Within DFT-r2SCAN, Li2CaZrAs4 (space group P4mm) (+0.75% biaxial strain in the (110) plane) is found to have a density of states within about 0.2 eV of the Fermi level of 0.315 states/eV per atom, an energy relative to the unstrained cell of 0.652 meV/atom and a mean in-plane stress, positive in tension of 0.887 GPa.